DFT results

| Crystal | System | Functional | Remark | Result |
|---|---|---|---|---|
| clean (100) surface of TiN | reaction Co(CO)3(NO) → O* + C3CoNO3* at a full inhibitor layer of aniline (bound by aniline → C6H6N* + ½ H2; 4.5 per nm²), 1.78 nm² supercell | optB88-vdW//r²SCAN+rVV10 | not checked against measurements | TS energy relative to separated reactants 1.81 eV; activation energy from the adsorbed state 2.19 eV; inhibitor-induced shift in transition-state energy (inhibited minus uninhibited surface, each at its best site) 3.45 eV; reaction energy with the products still adsorbed, referenced to the separated reactants 0.01 eV |
| amorphous HfO2 with 6.7 F per nm² | reaction MoO2Cl2 → MoO2Cl* + Cl* (with one of the surface's O pulled off it and onto the Mo in the product's settled form), 1.19 nm² cell | ωB97M-V//r²SCAN+rVV10 | r2SCAN+rVV10 missed its lab check on barriers; one patch of a glass that a learned potential made; the slab has a lower form | TS energy relative to separated reactants -0.95 eV |
| clean Cu(100) | reaction Hf(NMe2)4 → C8H23HfN4* + H* (by C-H scission; Hf(NMe2)4 = tetrakis(dimethylamido)hafnium) at a full inhibitor layer of aniline (bound by aniline → C6H6N* + ½ H2; 3.9 per nm²), less one molecule per cell,, 1.01 nm² supercell | r²SCAN+rVV10 | not checked against measurements; from a constrained structure, not a true saddle; the inhibitors move aside, over an unknown barrier | TS energy relative to separated reactants 0.19 eV; activation energy from the adsorbed state 1.27 eV |
| a-SiO2 slab with 4.1 surface OH per nm² | reaction [C6H5O3P]H* + HfCl4 → [C6H5O3P]HfCl3* + HCl at a full inhibitor layer of phenylphosphonic acid (bound by PhPO3H2 + OH* → PC6H6O3* + H2O; 3.4 per nm²), less one molecule per cell,, 1.45 nm² supercell | rev-vdW-DF2//r²SCAN+rVV10 | not checked against measurements; from a constrained structure, not a true saddle; one patch of a glass that a learned potential made; the constraint may raise the top; the products lie above the transition state; the slab has a lower form | TS energy relative to separated reactants -1.30 eV |
| bare W(110) | reaction SiH3(NSi2H6) → SiH3* + NSi2H6* at a full inhibitor layer of butanethiol (bound by BuSH → C4H9S* + ½ H2; 6.1 per nm²), less one molecule per cell,, 1.48 nm² cell | rev-vdW-DF2//r²SCAN+rVV10 | not checked against measurements; other bonds change too; the inhibitors move aside, over an unknown barrier; the reference layer relaxed to a lower form; the top may be a constrained point on the way into the layer | TS energy relative to separated reactants 0.50 eV; inhibitor-induced shift in transition-state energy (inhibited minus uninhibited surface, each at its best site) 5.94 eV |
| clean Ru(0001) | reaction Hf(NMe2)4 → C8H23HfN4* + H* (by C-H scission; Hf(NMe2)4 = tetrakis(dimethylamido)hafnium) at a full inhibitor layer of diethyl disulfide (bound by Et2S2 → 2 C2H5S*; 2.5 per nm²), 1.57 nm² supercell | r²SCAN+rVV10 | not checked against measurements; the inhibitors move aside, over an unknown barrier | TS energy relative to separated reactants 0.52 eV; activation energy from the adsorbed state 1.21 eV; inhibitor-induced shift in transition-state energy (inhibited minus uninhibited surface, each at its best site) 4.10 eV; reaction energy with the products still adsorbed, referenced to the separated reactants 0.24 eV |